{"compound": "two-atom system of uncharged Rh and Pd in free space", "system": "lowest electronic state found, relative to the separate atoms", "method": "scalar-relativistic MP2", "remark": "not checked against measurements; less sure, as one determinant describes the pair poorly", "interatomic potential at 0.45 Å [eV]": 4026.6, "interatomic potential at 0.5 Å [eV]": 2967.2, "interatomic potential at 1.5 Å [eV]": 17.27, "interatomic potential at 1.8 Å [eV]": 2.010, "interatomic potential at 2 Å [eV]": -0.429, "interatomic potential at 2.2 Å [eV]": -0.739}